DFT results

According to HSEsol, S substituting for N in Sr3MnN3 in P63/m (1 in 12) has a M_tot per cell of 9 μ_B and a maximum site-projected spin moment of 1.970 μ_B.
According to SOGGA, the (100) facet of Rh2Pd in I4/mmm, tetragonal (slab thickness = 6.7 Å) has a density of electronic states g(E) within roughly 0.2 eV on either side of the Fermi level of 2.125 states/eV per atom.